{"formula": "silicon (Si)", "case": "(N_Si + In_Si) complex, charge 0, C3v symmetry, local vibrational mode: the only one, 2-fold degenerate", "xc": "r²SCAN", "fraction of the mode's kinetic energy localized on the defect's N atom": 0.74, "greater of the fractional contributions to the mode kinetic energy from the 2 Si neighbours 1.91 Å away from the N of the defect": 0.07, "lower of the kinetic energy distribution (KED) fractions for the 2 silicon atoms 1.91 Å from the defect's nitrogen": 0.07, "squared amplitude of the normalized mass-weighted eigenvector on a Si atom 1.92 Å from the defect N": 0.07}
{"formula": "low quartz (silica)", "case": "(H_i + Ge_Si) complex, charge -1, C1 symmetry, local vibrational mode: the highest of 2, mainly a stretch of O-H", "xc": "r²SCAN", "remark": "the structure may be metastable in r2SCAN", "fraction of the mode's kinetic energy localized on the defect's H atom": 0.94, "normalized kinetic energy distribution (KED) weight in the mode for a neighboring O atom 0.98 Å away from the defect's H": 0.06, "polar angle θ of the displacement relative to c (defect H) [deg]": 44}
{"formula": "monoclinic hafnium oxide", "case": "(C_O + C_O) complex, charge -2, at a 4-fold site of O and a 3-fold site of O, C1 symmetry, local vibrational mode: the highest of 2, mainly a stretch of C-C", "xc": "r²SCAN", "proportion of the vibrational mode's kinetic energy carried by the other atom of the defect's C pair": 0.59, "fraction of the mode's kinetic energy on one of the two C atoms of the defect": 0.40}
{"formula": "4H-silicon carbide", "case": "(H_i + B_Si) complex, 4H polytype, charge 0, C3v symmetry, local vibrational mode: the 3rd highest of 3, a bend or wag of H across its bond to C, 2-fold degenerate, in a phonon gap", "xc": "r²SCAN", "fraction of the mode's kinetic energy localized on the defect's H atom": 0.41, "mode kinetic energy fraction on the top contributor of 3 nearby Si atoms": 0.06, "mode kinetic energy fraction on the 2nd-largest contributor of 3 nearby Si atoms": 0.05, "maximum kinetic energy distribution (KED) fraction among the 3 carbon atoms 1.65 Å from the defect's boron": 0.04, "2nd largest fractional contribution to the mode kinetic energy among the 3 C neighbours 1.65 Å away from the B of the defect": 0.04, "squared amplitude of the normalised mass-weighted eigenvector on a C atom 1.65 Å from the defect B, 3rd largest of 3 such values": 0.04}
{"formula": "beta-Si3N4", "sg": "P63/m", "case": "C on Si's site next to P on Si's site, charge -3, C1 symmetry, local vibrational mode: the 2nd highest of 5 found about its light atoms, in a phonon gap", "xc": "r²SCAN", "remark": "the defect has a further local mode, which wasn't calculated; further local modes may be missing", "normalized kinetic energy distribution (KED) weight in the mode for a neighboring N atom 1.71 Å away from the defect's P": 0.13, "fraction of the mode's kinetic energy localized on the defect's C atom": 0.10, "kinetic energy fraction of the mode localized on a N atom near the defect": 0.05, "normalized kinetic energy distribution (KED) weight in the mode for a neighboring N atom 1.54 Å away from the defect's C": 0.04, "fraction of the mode's kinetic energy on a nearby Si atom (larger contribution of 2 such atoms)": 0.03, "fractional contribution of a nearby silicon atom to the kinetic energy of the mode (lesser of 2 such contributions)": 0.02}